Compound	Space group	System	Method	Remark	Result	lab value
(101) WYC2 surface	Pnma	top layer Y, then C and Y	r2SCAN	-	outward relaxation of surface Y atoms relative to the slab center -0.22 angstrom	-
NaAlSiO4	Pca21	V on Al's site, site 4a at 0.22 0.55 -0.0	HSE06	-	trap level Et − Ev (2+/+) 1.10 eV; trap depth Ec − Et (2+/+) 5.43 eV; trap level Et − Ev (+/0) 2.83 eV; trap depth Ec − Et (+/0) 3.69 eV; trap level Et − Ev (0/−) 6.13 eV; trap depth Ec − Et (0/−) 0.39 eV	-
(100) Cu2Sb-type FeMnAs surface	-	top layer FeMnAs, then FeMnAs	r2SCAN	-	E_vac − EF 4.33 eV	-
TiAl4O8	C2/m	oxygen-site fluorine (FO), crystallographic site 4i, (x, y, z) = (0.17, 0, 0.23)	r²SCAN with HSE06 band edges	further charges may be stable; Its formation energy is below zero at every Fermi level, so either the crystal takes up this defect in bulk, or a competing phase that would limit it isn't listed	PL band width W(300 K) for hole capture by the 0 state 0.68 eV	-
WAcTmO6	P312	vacant actinium site (VAc), defect formation energy minimized over growth conditions	r²SCAN with HSE06 band edges	-	E_form at the VBM (q = +1) 4.16 eV; E_form at the VBM (q = -3) 10.08 eV	-
Ba2InAlSe5	Cmc21	(130) surface, ending in 2 Se over 2 Se	r²SCAN+rVV10	-	specific surface energy 0.52 J m-2	-
(01-12) Mn3NiCu2O8 surface	R-3m	top layer half a layer of Cu, then 2 O, from the bulk band edges	r2SCAN	-	ionization potential 4.90 eV	-
Sn3TiO8	Immm	vacant titanium site (VTi), defect formation energy minimized over growth conditions	r²SCAN with HSE06 band edges	further charges may be stable	E_form at the VBM (q = -4) 15.69 eV	-
GaAl3N4	Cm	O on N's site, site 2a at 0.44 0 0.76	r²SCAN with HSE06 band edges	-	number of singly occupied orbitals in the +1 charge state 0.00; number of singly occupied orbitals in the 0 charge state 1; number of singly occupied orbitals in the -1 charge state 0.00	-
(110) Al20V2U surface	Fd-3m	top layer 2 Al, then VAl and, on the other side, top layer 5 Al, then UVAl5	r2SCAN	-	average surface formation energy 1.40 J m-2; mean tensile surface stress averaged over in-plane directions 1.9 N/m	-
(001) AlHg2AgTe4 surface	I-42m	top layer half a layer of Hg, then 2 Te	r²SCAN+rVV10	-	half the trace of the surface stress tensor (tensile positive) 0.3 N/m	-
(100) V5S4 surface	I4/m	top layer S, then V	r2SCAN	-	half the trace of the surface stress tensor (tensile positive) -1.2 N/m	-
SrBi2Ta2O9	Aea2	(100) surface, ending in half a plane of O over SrBi2Ta2O3, from the bulk band edges	r2SCAN	-	electron affinity (EA) 4.33 eV	SrBi2Ta2O9 (Cmc21): electron affinity 3.4 eV (film, XPS)
SrSiN2	P21/c	vacant strontium site (VSr)	r²SCAN with HSE06 band edges	-	300 K emission peak width (FWHM) for capture of a CBM electron by the -1 charge state 0.54 eV	-
rutile tin(IV) oxide	-	tin-site platinum (PtSn)	HSE06	-	zero-phonon line (ZPL) for electron capture at q = +1 2.07 eV; Franck–Condon shift for electron capture at charge +1 0.71 eV; average phonon energy ⟨ħω⟩ for electron trapping at a defect of charge +1 83 meV; lower bound on the HR factor for electron capture at charge +1 8.6; classical barrier for electron capture by multiphonon emission at a center of charge +1 0.65 eV; luminescence peak if a centre of charge +1 captures an electron radiatively 1.36 eV	-
(001) barium metatantalate surface	Pmma	top layer 2 O, then Ta2O2, from the bulk band edges	HSE06	-	ionization potential 7.41 eV	-
ordered Hg0.75Cd0.25S	Pmn21	sulfur-on-cadmium antisite defect (SCd)	r²SCAN+rVV10 with HSE06 band edges	further charges may be stable	number of singly occupied orbitals in the +2 charge state 0.00; number of singly occupied orbitals in the +1 charge state 1; number of singly occupied orbitals in the 0 charge state 0.00	-
α-germanium	-	iodine on a lattice site (IGe), defect formation energy minimized over growth conditions	r²SCAN with HSE06 band edges	further charges may be stable	E_form at the VBM (q = +3) 4.24 eV; E_form at the VBM (q = +2) 4.02 eV; E_form at the VBM (q = +1) 4.33 eV; E_form at the VBM (q = 0) 4.71 eV; E_form at the VBM (q = -1) 5.49 eV; E_form at the VBM (q = -2) 6.12 eV	-
GaZnAsS	R3m	arsenic-site carbon (CAs)	DD-RSH-CAM	-	trap level Et − Ev (0/−) 0.04 eV; trap depth Ec − Et (0/−) 2.15 eV	-
LiScF4	I41/a	(101) surface, ending in F over F, Li and F, from the bulk band edges	r2SCAN	-	ionization potential 9.81 eV	-
(10-10) Al3Cu2 surface	P-3m1	top layer half a layer of Al, then CuAl	r2SCAN	-	E_vac − EF 4.51 eV	-
Ba3B2N4	P212121	(011) surface, ending in Ba over N	r2SCAN	-	outward relaxation of surface Ba atoms relative to the slab center -0.30 angstrom	-
Ba8Al10O41B12	P-1	barium-site potassium (KBa), crystallographic site 2i, (x, y, z) = (0.28, 0.45, 0.86)	r²SCAN with HSE06 band edges	further charges may be stable	number of singly occupied orbitals in the 0 charge state 1; number of singly occupied orbitals in the -1 charge state 0.00	-
monoclinic hafnium dioxide	-	oxygen-site hydrogen (HO), 4e (0.43, 0.17, 0.66), under optimal growth conditions for forming this defect	r²SCAN with HSE06 band edges	-	E_form at the VBM (q = +1) -3.64 eV; E_form at the VBM (q = 0) 1.38 eV; E_form at the VBM (q = -1) 6.77 eV	-
(01-12) In3ZnRh3 surface	R-3m	top layer half a layer of RhZnIn, then Rh2In2	r2SCAN	-	half the trace of the surface stress tensor (tensile positive) 1.8 N/m	-
wurtzite GaN	P63mc	Ge on Ga's site next to a vacancy of Ga	HSE06	shallow levels aren't counted	upper limit of the stable charge-state range 1 e; lowest stable net charge -2 e	-
Ta3HfC4	Pm-3m	neutral vacant carbon site (VC), Wyckoff position 1b (0.5, 0.5, 0.5), in the C-rich limit	r2SCAN	-	unrelaxed formation energy E_f 0.90 eV; change in total magnetic moment 0.0 μ_B	-
(11-20) Zn17La2 surface	R-3m	top layer half a layer of Zn, then La2Zn5	r2SCAN	-	E_vac − EF 3.63 eV	-
(010) ZrCa2Si4O12 surface	P21/m	top layer half a layer of CaO2, then Si2O, from the bulk band edges	HSE06	-	electron affinity (EA) 1.77 eV	-
ordered CdTe0.75Se0.25	P-43m	neutral vacant cadmium site (VCd), Cd-rich conditions	r²SCAN+rVV10	-	unrelaxed formation energy E_f 3.27 eV	-
Cu3Tb3Sb4	I-43d	antimony-site tellurium (TeSb), defect formation energy minimized over growth conditions	r²SCAN with HSE06 band edges	further charges may be stable	E_form at the VBM (q = +1) 0.46 eV; E_form at the VBM (q = 0) 1.03 eV	-
InGaZnO4	P2/m	N on O's site next to a vacancy of Zn, an ordered alloy	HSE06	N_O–v_Zn(+3) can rearrange into a lower defect; the host may rearrange around N_O–v_Zn(+3); N_O–v_Zn can rearrange into a lower defect	Eb (energy released on pairing) for Fermi energy at mid-gap 2.92 eV	-